With optB88-vdW//rev-vdW-DF2, we obtain for the elementary step Mo(C6H6)2* + * → Mo(C6H6)* + C6H6* on Mo(110) (remark: this method puts whole depositions too far uphill) an energy change of the surface reaction, each species adsorbed on its own of -3.30 eV. Calculations on SiCl4(ads) → SiCl3(ads) + Cl(ads) on the Ru(0001) surface with rev-vdW-DF2 (remark: not checked against measurements) yield an energy change of the surface reaction, each species adsorbed on its own of -2.45 eV. Calculations on the reaction BuCN → C5H8N* + H* (by C-H scission; BuCN = pentanenitrile) on Cu (111), bare (0.88 nm² cell) with optB88-vdW//r2SCAN+rVV10 (remark: not checked against measurements) yield a reaction energy before product desorption, relative to the separated reactants of 0.10 eV. With HSE06-D3(BJ)//r2SCAN+rVV10, we obtain for the reaction C5H9O2* + H* → tBuCOOH at a full inhibitor layer of pivalic acid (bound by tBuCOOH + OH* → C5H9O2* + H2O; 2.8 per nm²) on amorphous SiO2 with 4.1 OH per nm² (1.45 nm² cell) (remark: r2SCAN+rVV10 missed its lab check on layers' densities and losses; one patch of a glass that a learned potential made; the slab has a lower form) a reaction energy to the adsorbed products of 1.16 eV, a reaction energy ΔE, products fully separated of 1.99 eV and a product desorption energy of 0.82 eV. With r2SCAN+rVV10//rev-vdW-DF2, we obtain for the fragmentation of adsorbed Si3H8 into SiH3SiH2 and SiH3 adspecies on Si-terminated TiSi2(111), Strukturbericht C54 (remark: not checked against measurements) an energy change of the surface reaction, each species adsorbed on its own of -0.32 eV. Calculations on the reaction [CH3S]* + MoO2Cl2 → Cl* + [CH3S]MoO2Cl at a full inhibitor layer of methanethiol (bound by MeSH + OH* → CH3S* + H2O; 4.5 per nm²) on amorphous Al2O3 with 7.2 OH per nm² (1.11 nm² cell) with optB88-vdW//r2SCAN+rVV10 (remark: not checked against measurements; one patch of a glass that a learned potential made; the slab has a lower form) yield a reaction energy before product desorption, relative to the separated reactants of -1.07 eV and an overall reaction energy, separated reactants to separated products of -0.29 eV.